Calculated properties

We ran r²SCAN on tetragonal Ba2Nb5O9 (P4/mmm, #123) and found that its logarithmic mean energy of the phonons that couple in r2SCAN is 33.3 meV and its product of λ and the phonons' mean square energy in r2SCAN is 363 meV².
When orthorhombic TiNb4In (Cmmm, #65) is calculated with r²SCAN, the logarithmic mean energy of the phonons that couple in r2SCAN is 14.2 meV, the London penetration depth without defects in r2SCAN is 64 nm, the coherence length without defects in r2SCAN is 59 nm, the spread of the superconducting gap over the Fermi surface in r2SCAN is 42 %, the product of λ and the phonons' mean square energy in r2SCAN is 225 meV² and the thermodynamic critical field at 0 K is 68 mT.
We ran r²SCAN on rhombohedral CdSn3P8 (R-3, #148) and found that its logarithmic mean energy of the phonons that couple in r2SCAN is 18.9 meV and its product of λ and the phonons' mean square energy in r2SCAN is 238 meV².
When tetragonal Rh3Be2 (I4/mmm, #139) is calculated with r²SCAN, the logarithmic mean energy of the phonons that couple in r2SCAN is 20.9 meV, the London penetration depth without defects is 36 nm, the coherence length without defects in r2SCAN is 239 nm, the spread of the superconducting gap over the Fermi surface in r2SCAN is 76 % and the product of λ and the phonons' mean square energy in r2SCAN is 320 meV².
When orthorhombic LiTiNbN3 (Imm2, #44) is calculated with r²SCAN, the logarithmic mean energy of the phonons that couple in r2SCAN is 29.3 meV, the London penetration depth without defects in r2SCAN is 63 nm, the coherence length without defects in r2SCAN is 27 nm, the spread of the superconducting gap over the Fermi surface in r2SCAN is 84 %, the product of λ and the phonons' mean square energy in r2SCAN is 1300 meV² and the depairing current density without defects is 96 MA/cm².
We ran r²SCAN on SrSn3As4 (R-3m) and found that its logarithmic mean energy of the phonons that couple in r2SCAN is 12.3 meV and its product of λ and the phonons' mean square energy in r2SCAN is 70 meV².
We ran r²SCAN on rock-salt TiN (Fm-3m) and found that its logarithmic mean energy of the phonons that couple in r2SCAN is 33.6 meV, its London penetration depth without defects in r2SCAN is 33 nm, its coherence length without defects in r2SCAN is 49 nm, its spread of the superconducting gap over the Fermi surface in r2SCAN is 36 % and its product of λ and the phonons' mean square energy in r2SCAN is 1271 meV².
We ran r²SCAN on tetragonal CaYSi4 (I-4m2, #119) and found that its logarithmic mean energy of the phonons that couple in r2SCAN is 18.8 meV, its London penetration depth without defects in r2SCAN is 53 nm, its coherence length without defects in r2SCAN is 256 nm, its spread of the superconducting gap over the Fermi surface in r2SCAN is 41 % and its product of λ and the phonons' mean square energy in r2SCAN is 362 meV².
When cubic Ac4Bi3Po (Pm-3m, #221) is calculated with r²SCAN, the logarithmic mean energy of the phonons that couple in r2SCAN is 8.9 meV and the product of λ and the phonons' mean square energy in r2SCAN is 18 meV².
When orthorhombic YSn2 (Cmcm, #63) is calculated with r²SCAN, the logarithmic mean energy of the phonons that couple in r2SCAN is 11.3 meV, the London penetration depth without defects is 47 nm, the coherence length without defects in r2SCAN is 2262 nm and the product of λ and the phonons' mean square energy in r2SCAN is 74 meV².
We ran r²SCAN on orthorhombic LaSiH (Cmcm, #63) and found that its logarithmic mean energy of the phonons that couple in r2SCAN is 26.0 meV and its product of λ and the phonons' mean square energy in r2SCAN is 544 meV².
We ran r²SCAN on LiSn2Se3 (Immm) and found that its logarithmic mean energy of the phonons that couple in r2SCAN is 9.7 meV, its London penetration depth without defects in r2SCAN is 81 nm, its coherence length without defects in r2SCAN is 26 nm, its spread of the superconducting gap over the Fermi surface in r2SCAN is 28 % and its product of λ and the phonons' mean square energy in r2SCAN is 166 meV².
We ran r²SCAN on hexagonal NaRh3B2 (P6/mmm, #191) and found that its logarithmic mean energy of the phonons that couple in r2SCAN is 19.8 meV, its product of λ and the phonons' mean square energy in r2SCAN is 356 meV² and its thermodynamic critical field at 0 K is 0 mT.
When LuYRh2 (Fm-3m) is calculated with r²SCAN, the logarithmic mean energy of the phonons that couple in r2SCAN is 10.6 meV and the product of λ and the phonons' mean square energy in r2SCAN is 16 meV².
When tetragonal TiTcSb (I4/mmm, #139) is calculated with r²SCAN, the logarithmic mean energy of the phonons that couple in r2SCAN is 17.3 meV, the London penetration depth without defects is 74 nm, the coherence length without defects in r2SCAN is 129 nm, the spread of the superconducting gap over the Fermi surface in r2SCAN is 60 % and the product of λ and the phonons' mean square energy in r2SCAN is 217 meV².
When Li2PdH2 (I4/mmm) is calculated with r²SCAN, the logarithmic mean energy of the phonons that couple in r2SCAN is 44.1 meV and the product of λ and the phonons' mean square energy in r2SCAN is 758 meV².
When hexagonal Zr6OsPb2 (P-62m, #189) is calculated with r²SCAN, the logarithmic mean energy of the phonons that couple in r2SCAN is 8.8 meV, the London penetration depth without defects in r2SCAN is 86 nm, the coherence length without defects in r2SCAN is 21 nm, the spread of the superconducting gap over the Fermi surface in r2SCAN is 44 % and the product of λ and the phonons' mean square energy in r2SCAN is 166 meV².
When Ti2InN (P63/mmc) is calculated with r²SCAN, the logarithmic mean energy of the phonons that couple in r2SCAN is 27.7 meV, the London penetration depth without defects is 70 nm, the coherence length without defects in r2SCAN is 324 nm, the spread of the superconducting gap over the Fermi surface in r2SCAN is 119 % and the product of λ and the phonons' mean square energy in r2SCAN is 537 meV².
When tetragonal PtCuBe2 (I4/mmm, #139) is calculated with r²SCAN, the logarithmic mean energy of the phonons that couple in r2SCAN is 14.7 meV, the London penetration depth without defects in r2SCAN is 33 nm, the coherence length without defects in r2SCAN is 457 nm, the spread of the superconducting gap over the Fermi surface in r2SCAN is 46 % and the product of λ and the phonons' mean square energy in r2SCAN is 412 meV².